Task: estimate the HSE06 result for Ba3ScPt4 (space group P4/mmm).
Answer: theoretical band gap E_g 0.00 eV

Task: estimate the GW (G₀W₀@r2SCAN) result for Pb3Si3N8 (space group P-6, no. 174).
Answer: theoretical band gap E_g 1.13 eV

Task: estimate the revM06 result for ordered Cd0.6Zn0.4Te0.8Se0.2 (space group Cm, no. 8) (pressurized to 3 GPa).
Answer: theoretical band gap E_g 3.14 eV

Task: estimate the vdW-DF3-opt2 result for Ba2TlSbO6 (space group Fm-3m, no. 225).
Answer: theoretical band gap E_g 0.00 eV

Q: What does r²SCAN give for Y2WO6 (space group C2/m, no. 12)?
A: The theoretical band gap E_g is 2.41 eV.

Task: estimate the LDA result for Ni5Cu7 (space group Cmmm, no. 65).
Answer: theoretical band gap E_g 0.00 eV

Q: What does GW (G₀W₀@PBE) give for MgCd2Zn3S6 (space group P3m1, no. 156)?
A: The theoretical band gap E_g is 2.49 eV.

Task: estimate the HSE06+D3(BJ) result for WVS2Se2 (space group P-6m2).
Answer: theoretical band gap E_g 0.00 eV

Q: What does GW (G₀W₀@r2SCAN) give for RuO4 (space group C2/c, no. 15)?
A: The theoretical band gap E_g is 4.82 eV.

Task: estimate the HSE06 result for La3SnN2 (space group I4/mmm) (at 2 GPa).
Answer: theoretical band gap E_g 0.00 eV

Q: What does HSE06 give for ordered Hf0.5Zr0.5Si2C3 (space group Cm, no. 8) (+2% equibiaxial strain in (001), other strain components zero)?
A: The theoretical band gap E_g is 1.29 eV.

Task: estimate the GAM result for Ta3MoN2 (space group P3m1).
Answer: theoretical band gap E_g 0.00 eV